With r2SCAN+rVV10, we obtain for a single Os atom adsorbed on Mo(110) (remark: this method missed its lab check on barriers) an adatom migration barrier for hopping in the most favourable direction of 0.848 eV.
Calculations on H/ZrN(100) (single adatom, bare surface) with rev-vdW-DF2 (remark: the same calculation in r2SCAN+rVV10 missed its lab check on barriers; the program warned about an electronic state) yield an adatom migration barrier for hopping in the most favourable direction of 0.254 eV.
Calculations on a single N atom adsorbed on Rh(110) with DFT (PBEsol) (remark: the same calculation in r2SCAN+rVV10 missed its lab check on barriers) yield an adatom migration barrier for hopping in the most favourable direction of 0.544 eV.
Calculations on a lone Mn atom adsorbed on W(110) with both in-plane lattice constants expanded by 1.5% with r2SCAN+rVV10 (remark: not checked against measurements) yield an adatom migration barrier for hopping in the most favourable direction of 0.352 eV.
Calculations on a lone Ni atom adsorbed on Au(111) with both in-plane lattice constants expanded by 1.5% with r2SCAN+rVV10 (remark: not checked against measurements) yield an adatom migration barrier for hopping in the most favourable direction of 0.097 eV and an activation barrier for atomic exchange between the adatom and the surface layer of 0.565 eV.
With RPBE, we obtain for Cl/RuAl(110) (single adatom, bare surface) (remark: the same calculation in r2SCAN+rVV10 missed its lab check on barriers) an adatom migration barrier for hopping in the most favourable direction of 0.200 eV.
With DFT (PBEsol), we obtain for one Mn adatom on the Cu(111) surface biaxially compressed by 3% (remark: not checked against measurements) an adatom migration barrier for hopping in the most favourable direction of 0.021 eV.
Calculations on a single Pd atom adsorbed on Mg(0001) with DFT (PBEsol) (remark: the same calculation in r2SCAN+rVV10 missed its lab check on barriers) yield an adatom migration barrier for hopping in the most favourable direction of 0.112 eV.
With DFT (PBEsol), we obtain for a single F atom adsorbed on Pt(100) (remark: the same calculation in r2SCAN+rVV10 missed its lab check on barriers) an adatom migration barrier for hopping in the most favourable direction of 0.203 eV.
With r2SCAN+rVV10, we obtain for one Co adatom on the Al(111) surface biaxially compressed by 1.5% (remark: not checked against measurements; the adatom is metastable, as it's lower once it enters or rearranges the surface; functionals disagree on its spin) an adatom migration barrier for hopping in the most favourable direction of 0.128 eV.
With DFT (PBEsol), we obtain for a single P atom adsorbed on Ru(10-10) (remark: the same calculation in r2SCAN+rVV10 missed its lab check on barriers) an adatom migration barrier for hopping in the most favourable direction of 0.680 eV and a second-lowest directional hopping barrier for surface diffusion of 1.246 eV.
With RPBE, we obtain for one Mn adatom on the Ir(111) surface biaxially compressed by 3% (remark: not checked against measurements) an adatom migration barrier for hopping in the most favourable direction of 0.145 eV.
With r2SCAN+rVV10, we obtain for a single Pt atom adsorbed on Zn(0001) (remark: this method missed its lab check on barriers; the adatom is metastable, as it's lower once it enters or rearranges the surface) an adatom migration barrier for hopping in the most favourable direction of 0.016 eV and an activation barrier for atomic exchange between the adatom and the surface layer of 0.537 eV.
Calculations on a single O atom adsorbed on Ta(100) with DFT (PBEsol) (remark: the same calculation in r2SCAN+rVV10 missed its lab check on barriers) yield an adatom migration barrier for hopping in the most favourable direction of 0.347 eV.
With RPBE, we obtain for a single S adatom on bare TiN(111), ending in Ti (remark: the same calculation in r2SCAN+rVV10 missed its lab check on barriers; the program warned about an electronic state; the slab's magnetism may be an artefact) an adatom migration barrier for hopping in the most favourable direction of 0.163 eV.
With DFT (PBEsol), we obtain for a single Ag adatom on monolayer WSe2 under 1.5% of biaxial tension (remark: the same calculation in r2SCAN+rVV10 missed its lab check on barriers) an adatom migration barrier for hopping in the most favourable direction of 0.079 eV.